Simulation summary

Task: estimate the r²SCAN result for the (100) facet of In$_2$BaTe$_4$ (No. 97) (16.9 Å film).
Answer: electron affinity 4.2 eV

Task: estimate the HSE06+D3 result for orthorhombic silicon diarsenide.
Answer: theoretical band gap 1.6 eV

Task: estimate the rev-vdW-DF2 result for Ni substituting for Bi (next to 3 S) in Bi3Te2S (P-3m1) (1 in 18) (remark: doubtful: it includes the strain energy of another functional's geometry).
Answer: substitution energy 1.7 eV

Task: estimate the HSE result for a Br$_{\mathrm{Se}}$ center in Ga$_4$HgAs$_4$Se (No. 160) (1 in 4) (remark: doubtful: it includes the strain energy of another functional's geometry).
Answer: substitution energy 0.8 eV